{"compound": "Ba2Zn2Be2Mn2As2Te5", "space_group": "I-4m2", "method": "r2SCAN+rVV10", "heat of formation [eV atom⁻¹]": -0.83}
{"compound": "barium zirconate (BaZrO₃)", "space_group": "I4/mcm", "method": "AFQMC on cohesion (against r2SCAN)", "cohesive energy correction ΔE_coh from AFQMC [eV atom⁻¹]": 0.03}
{"compound": "ZrTi₂Mo₁₈Se₂₄", "space_group": "P-1", "method": "DFT-r2SCAN", "V/N [Å³ per atom]": 21.1}
{"compound": "AcFeSiH", "space_group": "P4/nmm", "system": "double counting: fixed, bands: pbesol, kelvin: 600", "method": "PBEsol+DMFT at 600 K with a fixed double counting, paramagnetic", "gap in the paramagnetic DMFT spectral function [eV]": 0.0, "mass enhancement m*/m from DFT+DMFT": 1.80, "γ per formula unit (DMFT) [mJ/(mol K²)]": 12.0, "largest long-lived local moment along one axis in paramagnetic DMFT [Bohr magnetons]": 0.90, "largest instantaneous local magnetic moment along one axis from DMFT [Bohr magnetons]": 1.96}
{"compound": "ordered Cs₀.₅Na₁.₅S₅", "space_group": "P2₁/c", "system": "(010) surface", "method": "DFT-r2SCAN", "surface energy σ [J m-2]": 0.19}
{"compound": "BaMgTe2", "space_group": "Pnma", "method": "r2SCAN+rVV10", "V/N [Å³ per atom]": 34.8}
{"compound": "Fe2SeS2", "space_group": "C2/c", "method": "r2SCAN+rVV10", "heat of formation [eV atom⁻¹]": -0.42}
{"compound": "Mg₂Ga₂O₅", "space_group": "P-3m1", "method": "DFT-r2SCAN", "volumetric mass density [g cm⁻³]": 4.59, "formation energy with respect to competing phases [meV per atom]": 93, "E_coh per atom [eV atom⁻¹]": 5.02}
{"compound": "Si₃PCl", "space_group": "C2/m", "method": "r2SCAN+rVV10", "total magnetic moment per atom [μB per atom]": 0.00}
{"compound": "NbRuSe₄", "space_group": "P2/m", "method": "r2SCAN+rVV10", "remark": "the magnetic order is undecided", "total magnetic moment per atom [μB per atom]": 0.00}
{"compound": "Cu₂Ni₅O₈", "space_group": "P4/mnc", "method": "r2SCAN+U", "heat of formation [eV atom⁻¹]": -1.02}
{"compound": "ordered Ba₀.₅Ca₀.₅PbSn", "space_group": "R-3m", "method": "DFT-r2SCAN", "V/N [Å³ per atom]": 35.4}
{"compound": "Co₂Ni₄Si₃", "space_group": "Amm2", "method": "DFT-r2SCAN", "volumetric mass density [g cm⁻³]": 7.56, "formation energy with respect to competing phases [meV per atom]": 39, "E_coh per atom [eV atom⁻¹]": 5.09, "DOS at EF [per eV per atom]": 0.36}
{"compound": "chromium gallium carbide (Cr₂GaC)", "space_group": "P6₃/mmc", "method": "DFT-r2SCAN", "total magnetic moment per atom [μB per atom]": 0.01}
{"compound": "Fe₁₂Si₂O₂₁(OH)₂", "space_group": "C2", "method": "r2SCAN+U+rVV10", "highest magnetic moment on any atom [Bohr magnetons]": 3.95, "μ0M [T]": 0.00, "min(E_non-FM) − EFM [meV per magnetic atom]": -223}
{"compound": "Hf₆Ge", "space_group": "P1", "method": "DFT-r2SCAN", "calculated electronic band gap [eV]": 0.00}